Computed values

Compound	Symmetry	System	Method	Remark	Result	measured
Mo3ReSe8	Pmm2	-	LDA	-	density of states within about 0.4 eV of the Fermi level 0.252 states/eV per atom	-
InAg₃O₂	Cmme, orthorhombic	at 8 GPa	LDA	-	density of states within about 0.4 eV of the Fermi level 0.217 states/eV per atom	-
TaW₅N₆	C2/m, monoclinic	-	GGA-PBE	-	density of states within about 0.4 eV of the Fermi level 0.378 states/eV per atom	-
MnP-type FeAs	Pnma	-	GGA-PBEsol	-	density of states within about 0.4 eV of the Fermi level 0.620 states/eV per atom; largest spin moment on one atom 1.100 μB	ordered moment = 0.51 μB (MnP type, for Fe, double helix)
TaMo₃S₈	P-6m2, hexagonal	-1.5% biaxial strain in the (0001) plane	r2SCAN+D3(BJ)	-	density of states within about 0.4 eV of the Fermi level 0.164 states/eV per atom; energy relative to the unstrained cell 7.506 meV/atom; mean in-plane stress, positive in tension -4.531 GPa	-
WMo₃SeTe₇	Pm, monoclinic	+2.4% biaxial strain in the (001) plane	r2SCAN+D3(BJ)	-	density of states within about 0.4 eV of the Fermi level 0.341 states/eV per atom; mean in-plane stress, positive in tension 3.464 GPa	-
MnFe₂Pd₂Ni₇	Pmm2, orthorhombic	+1.6% uniaxial strain along [010]	TPSS	-	density of states within about 0.4 eV of the Fermi level 0.712 states/eV per atom; spin polarisation near the Fermi level -47.26 %; largest spin moment on one atom 3.631 μB	-
Y₂Pd₈GaAl	Cmmm, orthorhombic	-	GGA-PBE	-	density of states within about 0.4 eV of the Fermi level 0.372 states/eV per atom	-
HfNbTi₂O₈	P-4m2, tetragonal	-	GGA-PBE	doubtful	density of states within about 0.4 eV of the Fermi level 0.339 states/eV per atom; spin polarisation near the Fermi level 68.26 %	-
Zn3Ge3P4I4	Imm2	-	GGA-PBE	-	density of states within about 0.4 eV of the Fermi level 0.323 states/eV per atom	-
Zn₂SnO₄	Pbam, orthorhombic	on the lattice of Cd2SnO4	GGA-PBEsol	doubtful	density of states within about 0.4 eV of the Fermi level 0.028 states/eV per atom	-
Hf2TiN3	C2/c	-	WC	-	density of states within about 0.4 eV of the Fermi level 0.372 states/eV per atom	-
Mn₃Ag₂Cu	P3m1, trigonal	-	GGA-PBE	doubtful	density of states within about 0.4 eV of the Fermi level 0.885 states/eV per atom; spin polarisation near the Fermi level -20.82 %; largest spin moment on one atom 3.598 μB	-
Ti₂W₂AlC₃	P3m1, trigonal	+1.5% biaxial strain in the (0001) plane, other dimensions held	GGA-PBE	-	density of states within about 0.4 eV of the Fermi level 0.312 states/eV per atom; energy relative to the unstrained cell 8.926 meV/atom; mean in-plane stress, positive in tension 7.773 GPa	-
HfCo₆Ge₆	P6/mmm, hexagonal	-	r²SCAN	-	density of states within about 0.4 eV of the Fermi level 0.562 states/eV per atom	-
SbTiO₃	P4mm, tetragonal	-	LDA	not the ground state	density of states within about 0.4 eV of the Fermi level 0.474 states/eV per atom; largest spin moment on one atom 0.358 μB	-